First-principles data

Task: estimate the r²SCAN+U result for Fe8(AsO4)(PO4)7 [P1].
Answer: formation energy -2.08 eV/atom

Q: What does a hydrogen-like model (on r²SCAN+rVV10's band mass) give for Na on Cd's site in CdZn2Se3 [Cc] (remark: a hydrogen-like estimate)?
A: The defect's acceptor level, above the valence-band top is 0.08 eV and the defect's deepest level, from the nearer band edge is 0.08 eV.